We ran ωB97M-V//ωB97X-D3(BJ) on gaseous YCl2(NHMe2) (name: dichloro(dimethylamine)yttrium) (remark: not checked against measurements) and found that its first adiabatic ionization energy is 5.35 eV. We ran r2SCAN-D4//ωB97X-D3(BJ) on gaseous GeBrI3 (name: bromotriiodogermane) (remark: not checked against measurements) and found that its adiabatic ionisation energy to the rearranged cation is 9.07 eV and its adiabatic electron affinity (AEA) is 2.80 eV. We ran ωB97M-V//ωB97X-D3(BJ) on gaseous RuH (name: ruthenium monohydride) (remark: not checked against measurements; a ground state's spin is unsure) and found that its first adiabatic ionization energy is 8.23 eV. We ran r2SCAN-D4//ωB97X-D3(BJ) on gaseous ZrCl3 (name: zirconium trichloride) (remark: not checked against measurements) and found that its first adiabatic ionization energy is 7.77 eV and its EA_v is 1.06 eV. We ran B2GP-PLYP-D3(BJ)//ωB97X-D3(BJ) on gaseous CoF2Cl (name: chlorodifluorocobalt) (remark: not checked against measurements; a ground state's spin is unsure) and found that its first adiabatic ionization energy is 11.84 eV. We ran ωB97M-V//ωB97X-D3(BJ) on gaseous AlCl(dmp) (name: chloro(3-dimethylaminopropyl)aluminium) (remark: not checked against measurements) and found that its first adiabatic ionization energy is 5.11 eV. When gaseous LaCp (name: (cyclopentadienyl)lanthanum) is calculated with PBE0-D3(BJ)//ωB97X-D3(BJ) (remark: not checked against measurements; a ground state's spin is unsure), the first adiabatic ionization energy is 4.78 eV, the EA_v is 0.59 eV and the adiabatic electron affinity (AEA) is 0.61 eV. When gaseous MoO2Cl(NMe3) (name: chlorodioxo(trimethylamine)molybdenum) is calculated with ωB97M-V//ωB97X-D3(BJ) (remark: not checked against measurements), the first adiabatic ionization energy is 7.16 eV. We ran B2GP-PLYP-D3(BJ)//ωB97X-D3(BJ) on gaseous Si2H5 (name: disilanyl radical) and found that its first adiabatic ionization energy is 7.55 eV. We ran r2SCAN-D4//ωB97X-D3(BJ) on gaseous MnI3 (name: manganese triiodide) (remark: not checked against measurements) and found that its adiabatic ionisation energy to the rearranged cation is 8.66 eV and its adiabatic electron affinity (AEA) is 4.31 eV. When gaseous WMe3 (name: trimethyltungsten) is calculated with B2GP-PLYP-D3(BJ)//ωB97X-D3(BJ) (remark: not checked against measurements; a ground state's spin is unsure), the first adiabatic ionization energy is 6.86 eV. When gaseous PtF3 (name: platinum trifluoride) is calculated with CCSD(T)//ωB97X-D3(BJ) (remark: not checked against measurements; a ground state's spin is unsure), the first adiabatic ionization energy is 11.69 eV. We ran ωB97M-V//ωB97X-D3(BJ) on gaseous MoCl4(PMe3)2 (name: tetrachlorobis(trimethylphosphine)molybdenum) (remark: not checked against measurements) and found that its first adiabatic ionization energy is 7.40 eV, its EA_v is 2.52 eV, its adiabatic electron affinity (AEA) is 2.90 eV and its anion VDE is 3.09 eV. We ran ωB97M-V//ωB97X-D3(BJ) on gaseous PtCl4 (name: platinum tetrachloride) (remark: not checked against measurements; a ground state's spin is unsure) and found that its adiabatic ionisation energy to the rearranged cation is 10.24 eV.